According to VASP (PBEsol, Makov-Payne), fourfold vacancy beside Sn in ZrO2 at Δμ(O) = −3.9 eV has a photoionization energy of the first trapped electron of 2.89 eV and a U_eff of -0.616 eV. According to VASP (PBEsol, Makov-Payne), HfO2:Sn,Sc with a 3-fold VO beside both dopants (Δμ(O) = −3 eV) has a photoionization energy of the first trapped electron of 2.92 eV and a BE of 1.33 eV. At the DFT code (r2SCAN, Freysoldt) level, fourfold Cl beside Ti in Y2O3 at Δμ(O) = −4 eV shows a photoionization energy of the first trapped electron of 2.62 eV and a BE of 0.513 eV.